| Formula | System | Method | Remark | Adsorption energy penalty vs. the clean surface (positive = weaker binding) [eV] |
|---|---|---|---|---|
| SiH(CH$_{3}$)$_{3}$ adsorbed on I-precovered Mo(110) with 5.3 I atoms per nm² | surface cell area 1.12 nm² | rev-vdW-DF2 | this method missed its lab check on clean surfaces; an adsorbed state may be short-lived; it may split as it lands | 0.10 |